Computed values

Compound & Space group & System & Functional & Density of states within about 0.4 eV of the Fermi level [states/eV per atom] \\
\hline
C6 Ti2 V1 Zr3 & C2/m & - & DFT (PBE) & 0.265 \\
Mo1 P3 Ta1 W1 & P3m1 & neutral tungsten vacancy, 24-atom simulation cell & DFT (PBEsol) & 0.394 \\
Al1 Pt3 & P4/mbm & neutral platinum vacancy (site 2 of 3), 32-atom simulation cell & DFT (PBEsol) & 0.561 \\
ordered Hf$_{0.6}$Zr$_{0.4}$N & C2/m & oxygen substitutional on nitrogen (site 2 of 3), on 1 of 15 sublattice sites & r2SCAN meta-GGA & 0.307 \\
O9 Re1 W2 & P$\bar{3}$m1 & - & DFT-LDA & 0.137 \\
C3 Hf8 N5 & P$\bar{1}$ & neutral hafnium vacancy (site 2 of 4), 32-atom simulation cell & r2SCAN meta-GGA & 0.250 \\
PbSnZnSe3 & P3m1 & neutral Pb vacancy, 24-atom cell & rev-vdW-DF2 & 0.195 \\
Ni1 Pt1 Si2 & P4mm & neutral silicon vacancy (next to 2 Ni, 4 Pt and 4 Si), 32-atom simulation cell & DFT-LDA & 0.187 \\